DFT results

Crystal; Symmetry; Case; Theory; Remark; Result; expt.
BaLa2O4; Fd-3m; vanadium dopant on a La site; r2SCAN with HSE06 band edges; further charges may be stable; "(2+/1+) level relative to the valence band maximum 2.80 eV; (2+/1+) level's depth below the conduction band minimum 2.04 eV; (1+/0) level relative to the valence band maximum 3.56 eV; (1+/0) level's depth below the conduction band minimum 1.28 eV; (0/1-) level relative to the valence band maximum 4.11 eV; (0/1-) level's depth below the conduction band minimum 0.72 eV"; -
zincblende GeSi; -; Ir dopant on a Ge site (Ir_{Ge}); DFT-HSE06; -; "(1+/0) level relative to the valence band maximum 0.49 eV; (1+/0) level's depth below the conduction band minimum 0.61 eV; (0/1-) level relative to the valence band maximum 0.70 eV; (0/1-) level's depth below the conduction band minimum 0.40 eV"; -
rhombohedral MoS2; -; interstitial H (H_{i}); DFT-HSE06; -; "(1+/0) level relative to the valence band maximum 0.92 eV; (1+/0) level's depth below the conduction band minimum 0.36 eV; (0/1-) level relative to the valence band maximum 1.14 eV; (0/1-) level's depth below the conduction band minimum 0.15 eV"; -
Al2Ca2Hf2O9; Pbcn; Nb dopant on a Hf site (Nb_{Hf}); r2SCAN with HSE06 band edges; -; "(1+/0) level relative to the valence band maximum 4.43 eV; (1+/0) level's depth below the conduction band minimum 2.41 eV; (0/1-) level relative to the valence band maximum 5.32 eV; (0/1-) level's depth below the conduction band minimum 1.52 eV; (1-/2-) level relative to the valence band maximum 6.08 eV; (1-/2-) level's depth below the conduction band minimum 0.76 eV"; -
CaHNaO4Si; P2_1; Ca-on-Na antisite defect (Ca_{Na}); DD-RSH-CAM; -; "(1+/1-) level relative to the valence band maximum 6.72 eV; (1+/1-) level's depth below the conduction band minimum 2.05 eV"; -
beta-HNSr; -; H monovacancy (V_{H}); DFT-HSE06; further charges may be stable; "(3+/2+) level relative to the valence band maximum 1.09 eV; (3+/2+) level's depth below the conduction band minimum 2.08 eV; (2+/1-) level relative to the valence band maximum 1.23 eV; (2+/1-) level's depth below the conduction band minimum 1.94 eV"; -
As3GeSi2; C2/m; Se dopant on an As site (Se_{As}), Wyckoff position 4i (0.04, 0, 0.33); DFT-HSE06; -; "(1+/0) level relative to the valence band maximum 1.14 eV; (1+/0) level's depth below the conduction band minimum 0.12 eV; (0/1-) level relative to the valence band maximum 1.16 eV; (0/1-) level's depth below the conduction band minimum 0.09 eV"; -
AsNbO5; P4/n; W dopant on a Nb site (W_{Nb}); r2SCAN with HSE06 band edges; further charges may be stable; "(1+/1-) level relative to the valence band maximum 3.71 eV; (1+/1-) level's depth below the conduction band minimum 1.13 eV"; -
SrNb2O6; P21/c; Cl on O's site, site 4e at 0.25 0.14 0.37; r2SCAN with HSE06 band edges; further charges may be stable; "(1+/0) level relative to the valence band maximum 4.21 eV; (1+/0) level's depth below the conduction band minimum 0.32 eV"; -
amorphous In2O3; -; interstitial Ni, mean over sites; DFT-r2SCAN; "the same calculation in HSE06 failed its lab check; a learned potential made the glass"; (4+/2+) level relative to the valence band maximum 0.08 eV; -
Cu2HfSeTe2; C2/m; Cu-on-Hf antisite defect (Cu_{Hf}); DFT-HSE06; -; "(2-/3-) level relative to the valence band maximum 0.67 eV; (2-/3-) level's depth below the conduction band minimum 0.22 eV"; -
chalcopyrite BCuSe2; -; Mg dopant on a Cu site (Mg_{Cu}); r2SCAN with HSE06 band edges; -; "(1+/1-) level relative to the valence band maximum 1.86 eV; (1+/1-) level's depth below the conduction band minimum 0.53 eV"; -
M-type O4TaY; -; Co dopant on a Ta site (Co_{Ta}); r2SCAN with HSE06 band edges; -; "(2+/0) level relative to the valence band maximum 1.10 eV; (2+/0) level's depth below the conduction band minimum 4.61 eV"; -
o-N4Zr3; -; Ta dopant on a Zr site (Ta_{Zr}), crystallographic site 4c, frac. coords. [0.07, 0.25, 0.12]; r2SCAN with HSE06 band edges; further charges may be stable; (1+/0) level relative to the valence band maximum 1.98 eV; -
BaGaF5; P212121; Pr on Ba's site; r2SCAN with HSE06 band edges; 4f levels left out; "(1+/1-) level relative to the valence band maximum 7.23 eV; (1+/1-) level's depth below the conduction band minimum 1.31 eV"; -
non-crystalline Hf18.18Si18.18N18.18O45.45; -; Ru dopant on a Hf site (Ru_{Hf}), mean across sites; DFT-HSE06; "this method failed its lab check in oxides; a learned potential made the glass; the carrier often lies away from the defect"; "(2+/1+) level relative to the valence band maximum 0.74 eV; (2+/1+) level's depth below the conduction band minimum 3.64 eV; (2+/0) level relative to the valence band maximum 0.77 eV; (2+/0) level's depth below the conduction band minimum 3.62 eV"; -
BaO2Zn; P3_121; La dopant on a Ba site (La_{Ba}); DD-RSH-CAM; further charges may be stable; "(1+/1-) level relative to the valence band maximum 5.30 eV; (1+/1-) level's depth below the conduction band minimum 0.15 eV"; -
GaNOZn; Pca2_1; Zn monovacancy (V_{Zn}); DD-RSH-CAM; -; "(1-/2-) level relative to the valence band maximum 2.62 eV; (1-/2-) level's depth below the conduction band minimum 0.81 eV"; -
C6H5K2NaO7; P-1; F dopant on an O site (F_{O}), Wyckoff position 2i (0.41, 0.09, 0.2); r2SCAN+rVV10 with HSE06 band edges; further charges may be stable; "(1+/1-) level relative to the valence band maximum 2.75 eV; (1+/1-) level's depth below the conduction band minimum 3.49 eV"; -
beta-Li3O4P; Pmn2_1; Cu dopant on a Li site (Cu_{Li}), Wyckoff site 2a, x = 0, y = 0.16, z = 0; r2SCAN with HSE06 band edges; further charges may be stable; (2+/1+) level relative to the valence band maximum 0.17 eV; -
KAgHfTe2Se; P2_1/m; terbium-on-silver substitution; DD-RSH-CAM; "further charges may be stable; 4f levels left out"; "(2+/1+) level relative to the valence band maximum 0.41 eV; (2+/1+) level's depth below the conduction band minimum 0.39 eV"; -
Al4AsSb3; P-43m; As-on-Al antisite defect (As_{Al}); DD-RSH-CAM; -; "(2+/1+) level relative to the valence band maximum 0.31 eV; (1+/0) level relative to the valence band maximum 0.71 eV"; -
diamond cubic Si; Fd-3m; Se on Si's site; DFT-HSE06; further charges may be stable; "(2+/1+) level relative to the valence band maximum 0.47 eV; (2+/1+) level's depth below the conduction band minimum 0.67 eV; (1+/0) level relative to the valence band maximum 0.88 eV; (1+/0) level's depth below the conduction band minimum 0.27 eV"; Si (Fd-3m): defect level below the conduction band 593.3 meV (for Se, double donor, singly ionised centre (+/2+), isolated, ground state 1s(A1)), defect level below the conduction band 0.3 eV (for Se, double donor, D0 to D+, DLTS), defect level below the conduction band 306.7 meV (for Se, donor, optical ionisation energy), defect level below the conduction band 300 meV (for Se, donor, thermal ionisation energy)
O6Sc2W; P4_2/mnm; W interstitial (W_{i}); r2SCAN with HSE06 band edges; further charges may be stable; "(4+/2+) level relative to the valence band maximum 2.79 eV; (4+/2+) level's depth below the conduction band minimum 1.14 eV; (2+/1+) level relative to the valence band maximum 2.99 eV; (2+/1+) level's depth below the conduction band minimum 0.94 eV; (1+/0) level relative to the valence band maximum 3.32 eV; (1+/0) level's depth below the conduction band minimum 0.61 eV"; -
AlIn2N3; Cmc2_1; In monovacancy (V_{In}); DFT-HSE06; -; "(3+/2+) level relative to the valence band maximum 1.03 eV; (3+/2+) level's depth below the conduction band minimum 1.03 eV"; -
CaHf4O12Sr3; Pm; Fe dopant on a Hf site (Fe_{Hf}), crystallographic site 2c, frac. coords. [0.49, 0.25, 0.97]; r2SCAN with HSE06 band edges; -; "(0/1-) level relative to the valence band maximum 1.94 eV; (0/1-) level's depth below the conduction band minimum 3.97 eV; (1-/2-) level relative to the valence band maximum 4.17 eV; (1-/2-) level's depth below the conduction band minimum 1.74 eV"; -
tetragonal BLiO2; -; B interstitial (B_{i}); DFT-HSE06; further charges may be stable; "(3+/1+) level relative to the valence band maximum 3.52 eV; (3+/1+) level's depth below the conduction band minimum 5.69 eV; (1+/1-) level relative to the valence band maximum 5.64 eV; (1+/1-) level's depth below the conduction band minimum 3.57 eV; (1-/2-) level relative to the valence band maximum 7.36 eV; (1-/2-) level's depth below the conduction band minimum 1.86 eV"; -
alpha-quartz SiO2; P3221; F on O's site next to N on O's site; DFT-HSE06; F_O–N_O(0) is lower with its parts further apart; "(0/2-) level relative to the valence band maximum 6.30 eV; (0/2-) level's depth below the conduction band minimum 1.51 eV"; -
rhombohedral perovskite AlLaO3; -; Sr–vacancy defect pair (Sr_{La}–V_{Al}); DFT-r2SCAN; "the host may rearrange around Sr_La–v_Al(0); a level of Sr_La–v_Al may be missing"; (0/4-) level relative to the valence band maximum 0.52 eV; -
RhS3Sb; Pnma; Te dopant on a Sb site (Te_{Sb}); DD-RSH-CAM; further charges may be stable; "(1+/1-) level relative to the valence band maximum 0.62 eV; (1+/1-) level's depth below the conduction band minimum 0.56 eV"; -
B2C2Mg; Cmce; B-on-C antisite defect (B_{C}), 8f site at (0, 0.08, 0.77); DFT-HSE06; -; "(1+/0) level relative to the valence band maximum 0.02 eV; (1+/0) level's depth below the conduction band minimum 1.87 eV; (0/1-) level relative to the valence band maximum 0.45 eV; (0/1-) level's depth below the conduction band minimum 1.44 eV"; -
SrY2Si3O10; P-1; V on Y's site, site 2i at 0.34 0.24 0.69; r2SCAN with HSE06 band edges; -; "(2+/1+) level relative to the valence band maximum 1.46 eV; (2+/1+) level's depth below the conduction band minimum 5.35 eV; (1+/0) level relative to the valence band maximum 2.57 eV; (1+/0) level's depth below the conduction band minimum 4.25 eV; (0/1-) level relative to the valence band maximum 4.53 eV; (0/1-) level's depth below the conduction band minimum 2.28 eV"; -